Calculated properties

We ran r2SCAN with HSE06 band edges on niobium replacing silicon (NbSi) in β-Si3N4 (remark: this method missed its lab check on levels) and found that its zero-phonon line for electron capture in charge state +1 is 3.03 eV, its relaxation energy E_rel (electron capture, initial charge +1) is 0.64 eV, its average vibrational quantum for electron capture by a centre of charge +1 is 107 meV, its lower bound on the HR factor for electron capture at charge +1 is 6.0, its classical barrier for electron capture by multiphonon emission at a center of charge +1 is 2.20 eV and its luminescence band width at 300 K for capture of an electron by the defect with charge +1 is 0.63 eV. We ran DD-RSH-CAM on interstitial P in γ-InSe (space group R3m) (remark: a lower state may be missing; this method missed its lab check on levels) and found that its ZPL (h⁺ capture at q = -1) is 0.82 eV. When rhodium replacing tungsten (RhW) in 2H-WSe2 is calculated with DD-RSH-CAM, the ZPL (h⁺ capture at q = -1) is 0.79 eV, the structural relaxation energy after a defect of charge -1 captures a hole is 0.11 eV, the mean phonon energy Eph for capture of a hole by the -1 charge state is 16 meV, the classical nonradiative hole-trapping barrier (defect charge -1 before capture) is 1.01 eV, the vertical emission energy for radiative hole capture by the -1 state is 0.68 eV and the PL band width W(300 K) for hole capture by the -1 state is 0.18 eV. We ran r2SCAN with HSE06 band edges on Rh on Si's site in diamond cubic Si (space group Fd-3m) and found that its ZPL (h⁺ capture at q = 0) is 0.62 eV. We ran DD-RSH-CAM on Ge on C's site in 4H-SiC (space group P63mc) (on the 2b site with 4 Si neighbours at a mean 1.88 Å) and found that its zero-phonon line for electron capture in charge state +1 is 2.77 eV, its relaxation energy E_rel (electron capture, initial charge +1) is 0.36 eV, its average vibrational quantum for electron capture by a centre of charge +1 is 85 meV, its lower bound on the HR factor for electron capture at charge +1 is 4.3, its classical barrier for electron capture by multiphonon emission at a center of charge +1 is 4.00 eV and its vertical emission energy for radiative electron capture by the +1 state is 2.41 eV. When interstitial K in C (space group Fd-3m) is calculated with r2SCAN with HSE06 band edges (remark: the carriers may be the host's own; a lower state may be missing; not converged with the cell's size), the ZPL (h⁺ capture at q = 0) is 2.77 eV, the structural relaxation energy after a defect of charge 0 captures a hole is 0.16 eV, the mean phonon energy Eph for capture of a hole by the 0 charge state is 99 meV, the lower limit of the Huang-Rhys parameter for hole capture at q = 0 is 1.6, the classical nonradiative hole-trapping barrier (defect charge 0 before capture) is 10.55 eV and the PL band width W(300 K) for hole capture by the 0 state is 0.30 eV. We ran r2SCAN+rVV10 with HSE06 band edges on germanium replacing molybdenum (GeMo) in 2H-MoSe2 and found that its zero-phonon line for electron capture in charge state 0 is 0.89 eV, its relaxation energy E_rel (electron capture, initial charge 0) is 0.03 eV and its luminescence band width at 300 K for capture of an electron by the defect with charge 0 is 0.09 eV. When iridium replacing zirconium (IrZr) in monoclinic ZrO2 is calculated with DD-RSH-CAM, the zero-phonon line for electron capture in charge state 0 is 3.17 eV, the relaxation energy E_rel (electron capture, initial charge 0) is 0.89 eV, the average vibrational quantum for electron capture by a centre of charge 0 is 77 meV, the lower bound on the HR factor for electron capture at charge 0 is 11.5, the classical barrier for electron capture by multiphonon emission at a center of charge 0 is 1.47 eV and the vertical emission energy for radiative electron capture by the 0 state is 2.28 eV. We ran HSE06 on Sb on Ga's site in wurtzite GaN (space group P63mc) (remark: a charge may not be stable) and found that its ZPL (h⁺ capture at q = +1) is 2.65 eV, its structural relaxation energy after a defect of charge +1 captures a hole is 0.76 eV, its mean phonon energy Eph for capture of a hole by the +1 charge state is 76 meV, its lower limit of the Huang-Rhys parameter for hole capture at q = +1 is 10.0, its classical nonradiative hole-trapping barrier (defect charge +1 before capture) is 1.17 eV and its vertical emission energy for radiative hole capture by the +1 state is 1.89 eV. We ran DD-RSH-CAM on a ruthenium interstitial defect (Ru_i) in sinoite (Si2ON2) (remark: a lower state may be missing; a charge may not be stable; this method missed its lab check on levels) and found that its ZPL (h⁺ capture at q = 0) is 5.08 eV, its structural relaxation energy after a defect of charge 0 captures a hole is 2.90 eV, its mean phonon energy Eph for capture of a hole by the 0 charge state is 49 meV, its classical nonradiative hole-trapping barrier (defect charge 0 before capture) is 0.41 eV, its vertical emission energy for radiative hole capture by the 0 state is 2.18 eV and its PL band width W(300 K) for hole capture by the 0 state is 1.03 eV. We ran DD-RSH-CAM on lead replacing aluminum (PbAl) in wurtzite AlN (remark: a charge may not be stable; this method missed its lab check on levels) and found that its ZPL (h⁺ capture at q = 0) is 4.15 eV, its structural relaxation energy after a defect of charge 0 captures a hole is 0.92 eV, its mean phonon energy Eph for capture of a hole by the 0 charge state is 75 meV, its lower limit of the Huang-Rhys parameter for hole capture at q = 0 is 12.2, its classical nonradiative hole-trapping barrier (defect charge 0 before capture) is 2.84 eV and its vertical emission energy for radiative hole capture by the 0 state is 3.23 eV. When chlorine replacing phosphorus (ClP) in zinc-blende AlP (space group #216) is calculated with r2SCAN with HSE06 band edges, the ZPL (h⁺ capture at q = +1) is 1.81 eV, the structural relaxation energy after a defect of charge +1 captures a hole is 0.07 eV and the PL band width W(300 K) for hole capture by the +1 state is 0.14 eV.